Calculated properties

Sr7CaTi8O24 (Pm-3m), +1% biaxial strain in the (111) plane, other dimensions held by PBE => energy difference ΔE with respect to the unstrained lattice 2.721 meV per atom, mean in-plane stress σ∥ (positive = tensile) 3.882 GPa
GeSi3 (Pmn21), -0.75% (001) biaxial strain by MACE-MPA-0 (machine-learned potential) => energy difference ΔE with respect to the unstrained lattice 0.912 meV per atom, mean in-plane stress σ∥ (positive = tensile) -0.926 GPa
NiSe, sheet, +4% biaxial strain in its plane by PET-OMAD-S (machine-learned potential) => energy difference ΔE with respect to the unstrained lattice 6.899 meV per atom, average in-plane stress (tensile positive) 0.719 N/m
W5GeSi9 (Imm2), uniaxial strain ε = -1.2% along [010] by PET-OMAD-S (machine-learned potential) => energy difference ΔE with respect to the unstrained lattice 2.061 meV per atom, uniaxial stress (tension positive) -4.097 GPa
SnSi5C4Ge2 (P3m1), -1.5% strain along [1-100], no Poisson relaxation by PET-OMat-S (machine-learned potential) => energy difference ΔE with respect to the unstrained lattice 1.980 meV per atom, uniaxial stress (tension positive) -2.732 GPa
WMoSe2Te2 (P-6m2), +1.5% (0001) biaxial strain by PET-OMat-S+D3(BJ) (machine-learned potential) => energy difference ΔE with respect to the unstrained lattice 5.797 meV per atom, mean in-plane stress σ∥ (positive = tensile) 2.714 GPa
SnSi4C5 (R3m), uniaxial strain ε = +3% along [11-20] by PET-OMat-S (machine-learned potential) => energy difference ΔE with respect to the unstrained lattice 11.31 meV per atom, uniaxial stress (tension positive) 10.15 GPa
Ga6PN5 (P31m), +1.5% (0001) biaxial strain by GFN1-xTB (tight binding) => energy difference ΔE with respect to the unstrained lattice 3.828 meV per atom, mean in-plane stress σ∥ (positive = tensile) 2.742 GPa